HISS run on V_O near the interfaces of SiO₂ on the two polar faces of 4H-SiC, 5.0 Å into a-SiO₂ from interface 1 (a-SiO₂ on Si-face (0001) 4H-SiC), 2 Si neighbors (remark: one site in one model; a metastable level in HSE06; the same calculation in HSE06 missed its lab check) finished: trap energy E_T − E_V for the +2/+1 transition, with E_V of 4H-SiC = 1.04 eV